{"compound": "ThNiAl", "space_group": "P31m", "system": "Pb substituting for Al, 1 in 9", "method": "r²SCAN", "mean density of states in a window of roughly ±0.4 eV centred on E_F [states/eV per atom]": 0.530}
{"compound": "CoCuAl4", "space_group": "P3m1", "system": "neutral Co vacancy, 24-atom cell", "method": "PBEsol", "mean density of states in a window of roughly ±0.4 eV centred on E_F [states/eV per atom]": 0.450, "net spin magnetic moment per cell [μB]": 0.000, "largest atomic spin magnetic moment [μB]": 0.000}